| Compound | Space group | Method | Result | lab value |
|---|---|---|---|---|
| Fe1 Mn1 Mo1 | P4122, no. 91 | r²SCAN | density 8.68 g/cm³; energy above competing phases 164 meV/atom; cohesive energy 4.34 eV/atom; states at Fermi level 0.87 per eV per atom | - |
| Cd2 Na2 O1 Te2 | I4/mmm, no. 139 | GGA-PBEsol | density 5.57 g/cm³; energy above competing phases 44 meV/atom | - |
| Sc4 Si1 | Pbcm, no. 57 | r²SCAN | density 3.03 g/cm³; energy above competing phases 106 meV/atom; cohesive energy 4.48 eV/atom; states at Fermi level 0.66 per eV per atom | - |
| Co3 Cu5 | P4/mmm, no. 123 | GGA-PBEsol | density 9.35 g/cm³; energy above competing phases 55 meV/atom; states at Fermi level 0.81 per eV per atom | - |
| O6 Pd1 Sc2 Sr1 | P21/c, no. 14 | r²SCAN | density 4.78 g/cm³; cohesive energy 5.81 eV/atom | - |
| ScNiAg3Bi3 | P3m1 | r2SCAN+rVV10 | density 8.81 g/cm³; energy above competing phases 246 meV/atom; cohesive energy 3.31 eV/atom; states at Fermi level 0.46 per eV per atom | - |
| N4 Ni1 Th5 | Cmcm, no. 63 | r²SCAN | density 11.76 g/cm³; energy above competing phases 26 meV/atom; cohesive energy 6.79 eV/atom; states at Fermi level 0.60 per eV per atom | - |
| Cr1 Ta1 Ti1 | Cmcm, no. 63 | r²SCAN | density 9.90 g/cm³; energy above competing phases 70 meV/atom; cohesive energy 5.31 eV/atom; states at Fermi level 0.53 per eV per atom | - |
| Cd1 Se4 Th5 | R-3m, no. 166 | r2SCAN+rVV10 | density 9.73 g/cm³; energy above competing phases 82 meV/atom; cohesive energy 5.74 eV/atom; states at Fermi level 0.77 per eV per atom | - |
| As2 Cr2 Sc1 | P4/nmm, no. 129 | r2SCAN+rVV10 | density 5.70 g/cm³; energy above competing phases 79 meV/atom; cohesive energy 4.30 eV/atom; states at Fermi level 0.26 per eV per atom | - |
| Cr3 Sc1 Te6 | P-31c, no. 163 | r2SCAN+rVV10 | density 6.03 g/cm³; energy above competing phases 32 meV/atom; cohesive energy 3.72 eV/atom; states at Fermi level 0.14 per eV per atom | - |
| NaRh2NbO6 | P-31m | r²SCAN | density 4.84 g/cm³; energy above competing phases 175 meV/atom; cohesive energy 5.19 eV/atom | - |
| Ba2 Mo2 N4 Sn1 | P1, no. 1 | r²SCAN | density 5.65 g/cm³; energy above competing phases 112 meV/atom; cohesive energy 4.91 eV/atom; states at Fermi level 0.37 per eV per atom | - |
| Ge2 Sc3 | P63mc, no. 186 | r²SCAN | density 4.64 g/cm³; energy above competing phases 35 meV/atom; cohesive energy 4.86 eV/atom; states at Fermi level 0.58 per eV per atom | - |
| Mo1 O2 Sc1 | C2/c, no. 15 | r2SCAN+U | density 5.14 g/cm³; energy above competing phases 277 meV/atom | - |
| Gd2 O7 Si2 | P21/c, no. 14 | r²SCAN | density 6.14 g/cm³; energy above competing phases 12 meV/atom; cohesive energy 6.82 eV/atom | Gd2 O7 Si2 (phase not stated): density = 5.34 g/cm³ |